Relaxed structures from a DFT study of a free-standing (110) film of 6 cation layers cut from rutile (P42/mnm) SnO2; 2×1 cell, bare, doped with 2 N for O and 1 O vacancy per 43 Å² cell

They can include metastable forms, forms that only their symmetry keeps from distorting, and reference structures, such as a clean host or a free molecule. Many lattices were held, and may come from another functional. Learned potentials proposed many of the starting structures, and made any amorphous part.

A film (2 N, 45 O and 24 Sn atoms), relaxed in r2SCAN+rVV10:
71
Lattice="6.4011 0 0 0 6.7145 0 0 0 33.5" pbc="T T F"
O 0 3.332 6.999
O 3.201 3.332 6.999
O 1.601 1.229 8.235
O 4.801 1.229 8.235
Sn 1.601 3.339 8.166
Sn 4.801 3.339 8.166
O 1.601 5.45 8.226
O 4.801 5.45 8.226
Sn 0 6.697 8.497
Sn 3.201 6.696 8.496
O 0 3.346 9.619
O 3.201 3.346 9.62
O 0.001 6.703 10.483
O 3.201 6.703 10.483
O 1.601 2.032 11.725
O 4.801 2.032 11.725
Sn 0.001 3.35 11.65
Sn 3.201 3.35 11.65
O 1.601 4.667 11.723
O 4.802 4.667 11.723
Sn 1.601 6.707 11.814
Sn 4.801 6.707 11.814
O 0.001 6.708 13.081
O 3.201 6.708 13.083
O 0.001 3.355 13.738
O 3.201 3.355 13.738
Sn 1.601 3.357 15.043
Sn 4.802 3.357 15.043
Sn 0.001 0 15.13
Sn 3.201 0 15.136
O 1.601 1.301 15.097
O 4.802 1.301 15.097
O 1.601 5.412 15.101
O 4.802 5.412 15.101
O 0.001 3.357 16.363
O 3.201 3.357 16.36
O 0.001 0.007 17.168
O 3.202 0.007 17.173
O 1.603 2.06 18.439
O 4.8 2.06 18.44
Sn 0.001 3.365 18.42
Sn 3.202 3.365 18.414
O 1.603 4.67 18.434
O 4.8 4.67 18.433
Sn 1.594 0.008 18.472
Sn 4.81 0.007 18.472
O 0.001 0.008 19.784
O 3.202 0.009 19.756
O 0.001 3.373 20.473
O 3.202 3.373 20.482
Sn 3.202 0.016 21.781
O 1.592 1.318 21.807
O 4.812 1.319 21.822
Sn 1.603 3.372 21.784
Sn 4.8 3.375 21.784
O 1.593 5.428 21.828
O 4.811 5.429 21.812
Sn 0.001 0.016 21.87
O 0.001 3.374 23.066
O 3.202 3.373 23.113
O 3.202 0.022 23.787
O 0.001 0.02 24.003
Sn 0.001 3.378 25.108
Sn 4.684 0.13 25.182
Sn 3.202 3.376 25.196
Sn 1.72 6.626 25.182
O 1.56 1.962 25.292
O 4.843 4.793 25.291
N 4.839 2.158 25.529
N 1.566 4.597 25.528
O 3.202 0.023 26.501

A film (2 N, 45 O and 24 Sn atoms), relaxed in r2SCAN+rVV10:
71
Lattice="6.4011 0 0 0 6.7145 0 0 0 33.4" pbc="T T F"
O 0.018 3.326 6.993
O 3.218 3.327 6.993
O 1.618 1.218 8.227
O 4.819 1.217 8.226
Sn 1.618 3.328 8.16
Sn 4.818 3.328 8.159
O 1.618 5.439 8.228
O 4.819 5.439 8.229
Sn 0.018 6.686 8.495
Sn 3.219 6.686 8.494
O 0.018 3.329 9.613
O 3.219 3.329 9.613
O 0.018 6.69 10.48
O 3.219 6.69 10.48
Sn 0.018 3.333 11.642
Sn 3.219 3.333 11.643
O 1.619 2.016 11.72
O 4.819 2.016 11.72
O 1.619 4.65 11.717
O 4.819 4.65 11.717
Sn 1.62 6.69 11.81
Sn 4.818 6.69 11.81
O 0.018 6.689 13.074
O 3.219 6.689 13.079
O 0.019 3.335 13.73
O 3.22 3.335 13.73
Sn 1.619 3.334 15.034
Sn 4.821 3.334 15.034
O 1.619 1.279 15.09
O 4.821 1.279 15.09
O 1.618 5.389 15.094
O 4.821 5.389 15.094
Sn 0.019 6.692 15.122
Sn 3.22 6.692 15.132
O 0.019 3.333 16.355
O 3.22 3.333 16.351
O 0.02 6.697 17.161
O 3.221 6.696 17.167
O 1.622 2.035 18.434
O 4.82 2.035 18.435
Sn 0.02 3.338 18.41
Sn 3.221 3.339 18.4
O 1.621 4.642 18.427
O 4.821 4.641 18.426
Sn 1.607 6.696 18.47
Sn 4.836 6.695 18.47
O 3.221 6.691 19.732
O 0.021 6.694 19.795
O 0.021 3.348 20.469
O 3.221 3.351 20.471
Sn 3.221 6.703 21.742
O 1.627 1.302 21.771
O 4.817 1.302 21.784
Sn 1.626 3.345 21.759
Sn 4.817 3.348 21.759
O 1.626 5.391 21.8
O 4.819 5.392 21.793
Sn 0.023 6.708 21.92
O 0.019 3.341 23.071
O 3.223 3.338 23.128
O 3.229 0 23.752
N 0.045 0.011 24.024
Sn 4.756 0.047 25.074
Sn 0.056 3.428 25.08
Sn 1.745 6.653 25.147
Sn 3.191 3.397 25.182
O 1.6 2.019 25.371
O 4.859 2.161 25.404
O 4.826 4.67 25.373
N 1.608 4.631 25.628
O 3.319 0.114 26.407

A film (2 N, 45 O and 24 Sn atoms), relaxed in r2SCAN+rVV10:
71
Lattice="6.4011 0 0 0 6.7145 0 0 0 34" pbc="T T F"
O 0.001 3.335 7.008
O 3.201 3.335 7.008
O 1.601 1.228 8.244
O 4.802 1.228 8.244
Sn 1.601 3.338 8.175
Sn 4.802 3.338 8.175
O 1.601 5.449 8.244
O 4.802 5.449 8.244
Sn 0.001 6.696 8.508
Sn 3.201 6.696 8.509
O 0.001 3.341 9.628
O 3.202 3.341 9.628
O 0.001 6.704 10.493
O 3.201 6.704 10.493
O 1.601 2.03 11.735
O 4.802 2.03 11.735
Sn 0.001 3.348 11.66
Sn 3.202 3.348 11.659
O 1.601 4.665 11.729
O 4.802 4.665 11.729
Sn 1.6 6.705 11.821
Sn 4.803 6.705 11.821
O 0.001 6.704 13.089
O 3.202 6.704 13.085
O 0.001 3.354 13.748
O 3.202 3.354 13.748
O 1.603 1.299 15.101
O 4.801 1.298 15.1
Sn 1.602 3.353 15.054
Sn 4.801 3.353 15.054
O 1.603 5.408 15.105
O 4.801 5.407 15.106
Sn 0.001 6.71 15.139
Sn 3.202 6.71 15.129
O 0.001 3.353 16.373
O 3.202 3.353 16.376
O 0.002 0.002 17.17
O 3.202 0.003 17.164
O 4.802 2.057 18.448
Sn 0.002 3.359 18.428
Sn 3.202 3.359 18.437
O 1.603 4.662 18.441
Sn 1.617 0 18.469
Sn 4.788 0.004 18.469
O 1.603 2.055 18.465
O 4.802 4.663 18.459
O 0.002 0.001 19.727
O 3.202 0.003 19.795
O 0.003 3.367 20.498
O 3.202 3.366 20.506
Sn 0.002 0.008 21.737
Sn 1.597 3.267 21.794
Sn 4.809 3.466 21.793
Sn 3.204 0.009 21.928
O 4.807 1.42 21.938
O 1.6 5.312 21.944
N 1.565 1.237 22.165
N 4.84 5.495 22.168
O 0.002 3.366 23.215
O 3.204 3.365 23.18
O 3.207 0.02 24.254
Sn 0.004 3.377 25.143
Sn 3.205 3.378 25.104
O 4.808 2.1 25.482
O 1.601 4.656 25.473
O 1.611 2.138 25.566
O 4.8 4.618 25.562
Sn 1.759 0.039 25.662
Sn 4.652 0.003 25.666
O 0.005 0.021 26.448
O 3.204 0.022 26.992

A film (2 N, 45 O and 24 Sn atoms), relaxed in r2SCAN+rVV10:
71
Lattice="6.4011 0 0 0 6.7145 0 0 0 33.9" pbc="T T F"
O 3.199 3.42 6.976
O 6.4 3.42 6.975
Sn 1.599 3.424 8.143
Sn 4.8 3.424 8.143
O 1.599 1.314 8.213
O 4.8 1.314 8.212
O 1.599 5.536 8.198
O 4.8 5.536 8.199
Sn 3.199 0.066 8.469
Sn 6.4 0.066 8.468
O 3.2 3.429 9.596
O 6.4 3.43 9.597
O 0 0.059 10.454
O 3.201 0.059 10.454
Sn 0 3.42 11.631
Sn 3.2 3.42 11.629
O 1.6 2.102 11.693
O 4.801 2.102 11.694
O 1.6 4.738 11.704
O 4.801 4.737 11.706
Sn 1.599 0.062 11.782
Sn 4.802 0.062 11.782
O 3.2 0.07 13.046
O 0.001 0.069 13.051
O 0.002 3.414 13.722
O 3.201 3.414 13.719
Sn 1.605 3.421 15.033
Sn 4.799 3.422 15.03
Sn 0.001 0.062 15.101
Sn 3.202 0.063 15.088
O 1.602 1.366 15.08
O 4.802 1.366 15.078
O 1.603 5.477 15.063
O 4.801 5.477 15.059
O 0 3.436 16.349
O 3.204 3.433 16.359
O 0 0.042 17.135
O 3.206 0.043 17.124
Sn 1.622 0.063 18.42
Sn 4.785 0.059 18.429
O 1.606 2.113 18.383
O 4.801 2.112 18.407
Sn 0.004 3.417 18.404
Sn 3.202 3.41 18.438
O 1.611 4.725 18.453
O 4.796 4.722 18.452
O 0.009 0.092 19.685
O 3.198 0.116 19.758
O 0.019 3.353 20.449
O 3.19 3.333 20.529
Sn 6.372 0.05 21.671
O 4.768 5.412 21.723
Sn 4.842 3.343 21.832
Sn 1.576 3.432 21.807
O 1.609 5.534 21.792
Sn 3.23 0.089 21.877
O 1.583 1.35 21.998
N 4.858 1.293 22.229
N 0.027 3.708 23.133
O 3.174 3.506 23.156
O 3.105 6.584 24.148
Sn 6.368 3.34 25.042
Sn 3.158 3.356 25.104
O 1.584 2.041 25.394
O 4.739 2.075 25.429
O 4.746 4.602 25.539
O 1.582 4.569 25.646
Sn 4.598 6.699 25.557
Sn 1.714 6.669 25.658
O 6.34 0.02 26.366
O 3.193 0.047 26.925

A film (2 N, 45 O and 24 Sn atoms), relaxed in r2SCAN+rVV10:
71
Lattice="6.4011 0 0 0 6.7145 0 0 0 33.6" pbc="T T F"
O 0.026 3.255 6.996
O 3.227 3.255 6.996
O 1.627 1.141 8.246
O 4.827 1.141 8.246
Sn 1.627 3.252 8.162
Sn 4.827 3.252 8.162
O 1.627 5.362 8.254
O 4.827 5.362 8.255
Sn 0.027 6.61 8.524
Sn 3.227 6.61 8.524
O 0.026 3.247 9.616
O 3.227 3.247 9.615
O 0.027 6.613 10.51
O 3.227 6.613 10.51
Sn 0.026 3.252 11.643
Sn 3.227 3.252 11.64
O 1.627 1.934 11.735
O 4.827 1.934 11.734
O 1.627 4.569 11.725
O 4.827 4.569 11.723
Sn 1.627 6.608 11.845
Sn 4.827 6.608 11.845
O 0.026 6.602 13.114
O 3.227 6.603 13.115
O 0.025 3.263 13.728
O 3.228 3.264 13.727
Sn 1.629 3.256 15.022
Sn 4.824 3.257 15.026
O 1.625 1.202 15.106
O 4.829 1.202 15.111
O 1.626 5.311 15.134
O 4.828 5.311 15.134
Sn 0.027 6.616 15.178
Sn 3.227 6.616 15.179
O 0.028 3.245 16.334
O 3.225 3.237 16.343
O 0.029 6.649 17.227
O 3.224 6.648 17.217
Sn 0.025 3.281 18.358
Sn 3.229 3.268 18.388
O 1.64 4.571 18.405
O 4.813 4.582 18.381
O 1.627 1.964 18.48
O 4.828 1.972 18.467
Sn 1.627 6.618 18.545
Sn 4.826 6.634 18.541
O 3.233 6.644 19.845
O 0.016 6.519 19.868
O 0.004 3.367 20.374
O 3.234 3.387 20.472
Sn 4.831 3.114 21.715
Sn 1.559 3.536 21.716
O 1.754 5.567 21.746
N 4.874 1.125 21.838
O 1.51 1.478 21.901
Sn 3.116 0.277 21.959
Sn 0.076 6.664 22.007
N 6.229 4.112 22.835
O 3.205 3.586 22.999
O 0.009 0.023 24.024
O 3.165 0.045 23.979
Sn 6.334 3.755 24.86
O 1.494 2.37 25.005
O 4.799 2.364 25.049
Sn 3.15 3.588 25.012
Sn 4.761 0.277 25.43
Sn 1.557 0.276 25.451
O 1.586 4.847 25.457
O 4.703 4.855 25.492
O 6.351 0.37 26.604
O 3.16 0.548 26.57

A film (2 N, 45 O and 24 Sn atoms), relaxed in r2SCAN+rVV10:
71
Lattice="6.4011 0 0 0 6.7145 0 0 0 33.6" pbc="T T F"
O 0.004 3.341 6.991
O 3.208 3.341 6.991
O 1.606 1.197 8.185
O 4.807 1.199 8.198
Sn 1.606 3.311 8.153
Sn 4.807 3.312 8.158
O 1.606 5.418 8.278
O 4.807 5.419 8.28
Sn 0.007 6.674 8.507
Sn 3.205 6.674 8.507
O 0.011 3.274 9.612
O 3.201 3.273 9.612
O 0.014 0.011 10.491
O 3.199 0.01 10.491
Sn 0.002 3.335 11.639
Sn 3.211 3.335 11.638
O 1.606 4.636 11.71
O 4.807 4.657 11.656
O 1.606 2.023 11.809
O 4.807 2.025 11.768
Sn 1.606 6.68 11.839
Sn 4.807 6.697 11.827
O -0.001 6.649 13.09
O 3.213 6.649 13.09
O 3.268 3.422 13.751
O 6.346 3.422 13.751
Sn 4.807 3.006 15.027
Sn 1.607 3.525 15.038
N 4.807 1.019 15.127
O 1.607 1.492 15.137
Sn 0.125 0.093 15.204
Sn 3.089 0.093 15.204
N 1.607 5.497 15.172
O 3.295 3.463 16.341
O 6.319 3.463 16.341
O 0.002 0.026 17.281
O 3.211 0.026 17.281
O 1.606 2.11 18.4
Sn 0 3.414 18.41
Sn 3.213 3.414 18.411
O 4.807 2.112 18.461
O 1.606 4.696 18.467
O 4.807 4.718 18.509
Sn 1.606 0.041 18.577
Sn 4.807 0.061 18.585
O 0.011 0.069 19.884
O 3.201 0.069 19.884
O 0.011 3.39 20.476
O 3.201 3.39 20.476
Sn 4.807 3.406 21.746
Sn 1.606 3.406 21.755
O 1.606 1.368 21.892
O 4.806 1.368 21.884
O 1.606 5.446 21.865
O 4.806 5.446 21.86
Sn 0.006 0.05 21.965
Sn 3.206 0.05 21.965
O 0.003 3.417 23.086
O 3.209 3.417 23.086
O 0.004 0.035 23.99
O 3.207 0.035 23.99
Sn 0.005 3.406 25.073
Sn 3.206 3.407 25.073
O 1.605 2.157 25.335
O 4.806 2.157 25.337
Sn 1.605 0.048 25.443
Sn 4.806 0.048 25.444
O 1.605 4.651 25.36
O 4.806 4.651 25.364
O 0.006 0.058 26.609
O 3.205 0.058 26.609

A film (2 N, 45 O and 24 Sn atoms), relaxed in r2SCAN+rVV10:
71
Lattice="6.4011 0 0 0 6.7145 0 0 0 33.6" pbc="T T F"
O 0.064 3.158 7.012
O 3.265 3.158 7.008
O 1.662 0.999 8.224
O 4.868 1.001 8.226
Sn 1.666 3.115 8.175
Sn 4.863 3.116 8.176
O 1.665 5.221 8.347
O 4.864 5.222 8.34
Sn 0.064 6.478 8.566
Sn 3.265 6.482 8.568
O 0.066 3.068 9.625
O 3.264 3.051 9.63
O 0.063 6.54 10.558
O 3.266 6.546 10.55
Sn 0.064 3.149 11.638
Sn 3.268 3.128 11.657
O 1.685 4.452 11.684
O 4.846 4.466 11.667
O 1.661 1.818 11.822
O 4.871 1.826 11.812
Sn 1.662 6.483 11.885
Sn 4.866 6.5 11.9
O 0.063 6.342 13.188
O 3.26 6.49 13.157
O 0.046 3.302 13.676
O 3.276 3.26 13.777
Sn 4.883 3.021 15.046
Sn 1.604 3.434 15.045
N 4.93 1.003 15.091
O 1.838 5.477 15.14
Sn 3.13 0.256 15.203
O 1.486 1.366 15.159
Sn 0.09 6.475 15.308
N 6.272 4.052 16.176
O 3.24 3.411 16.326
O 0.031 0.115 17.305
O 3.185 0.177 17.259
O 1.545 2.302 18.341
Sn 6.375 3.685 18.305
O 4.826 2.294 18.365
Sn 3.186 3.561 18.383
O 1.633 4.898 18.488
O 4.732 4.913 18.533
Sn 1.605 0.247 18.605
Sn 4.796 0.249 18.569
O 3.203 0.332 19.871
O 6.39 0.264 19.874
O 3.187 3.514 20.44
O 6.39 3.58 20.411
Sn 1.582 3.588 21.7
Sn 4.795 3.589 21.698
O 1.6 5.632 21.806
O 4.781 5.631 21.817
O 1.582 1.55 21.883
O 4.8 1.552 21.89
Sn 3.192 0.243 21.956
Sn 6.39 0.223 21.952
O 3.189 3.611 23.038
O 6.391 3.621 23.041
O 3.19 0.197 23.975
O 6.392 0.183 23.973
Sn 3.191 3.58 25.024
Sn 6.391 3.584 25.03
O 1.589 2.328 25.278
O 4.793 2.328 25.277
O 1.592 4.822 25.345
O 4.789 4.822 25.344
Sn 1.591 0.221 25.427
Sn 4.791 0.221 25.426
O 3.191 0.247 26.592
O 6.391 0.245 26.592

A film (2 N, 45 O and 24 Sn atoms), relaxed in r2SCAN+rVV10:
71
Lattice="6.4011 0 0 0 6.7145 0 0 0 33.5" pbc="T T F"
O 3.197 3.34 6.982
O 6.398 3.34 6.982
Sn 1.597 3.318 8.149
Sn 4.798 3.317 8.147
O 1.597 1.204 8.204
O 4.797 1.204 8.199
O 1.597 5.426 8.272
O 4.798 5.426 8.269
Sn 3.198 6.679 8.51
Sn 6.397 6.679 8.51
O 3.198 3.287 9.601
O 6.397 3.287 9.601
O 3.2 0.007 10.496
O 6.395 0.007 10.496
Sn 3.197 3.338 11.627
Sn 6.398 3.338 11.627
O 1.597 4.655 11.664
O 4.798 4.655 11.676
O 1.597 2.02 11.755
O 4.798 2.022 11.758
Sn 1.597 6.691 11.825
Sn 4.798 6.694 11.836
O 0.003 6.643 13.1
O 3.191 6.643 13.1
O 0.004 3.417 13.711
O 3.19 3.418 13.71
O 1.597 1.301 15.048
O 4.798 1.312 14.962
Sn 1.597 3.361 15.013
Sn 4.798 3.364 15.002
Sn 3.205 0.027 15.162
Sn 6.39 0.027 15.162
O 1.597 5.426 15.217
O 4.798 5.419 15.189
O 3.207 3.247 16.315
O 6.388 3.246 16.315
O 3.295 0.259 17.21
O 6.3 0.259 17.21
Sn 0.123 3.573 18.349
Sn 3.072 3.573 18.349
O 1.597 2.159 18.388
N 4.798 4.485 18.422
N 1.597 4.882 18.413
Sn 1.597 0.152 18.506
Sn 4.798 6.472 18.524
O 3.267 0.225 19.793
O 6.329 0.225 19.793
O 3.208 3.196 20.41
O 6.387 3.196 20.409
Sn 1.597 3.334 21.667
Sn 4.798 3.335 21.68
O 1.597 5.392 21.66
O 4.798 5.386 21.673
O 1.597 1.295 21.879
Sn 3.202 6.705 21.881
Sn 6.393 6.705 21.881
O 4.798 1.307 21.956
O 0.004 3.425 23.008
O 3.19 3.425 23.008
O 0.001 6.567 23.903
O 3.193 6.567 23.903
Sn 3.196 3.317 24.992
Sn 6.399 3.317 24.992
O 1.597 2.051 25.166
O 4.797 2.054 25.171
O 1.597 4.542 25.371
O 4.798 4.545 25.356
Sn 1.597 6.661 25.357
Sn 4.798 6.663 25.352
O 3.199 0.022 26.518
O 6.396 0.022 26.518
